Ru3CuAl8 [Immm], (010) surface, 12.5 Å film / DFT (r2SCAN) / work function Φ: 3.37 eV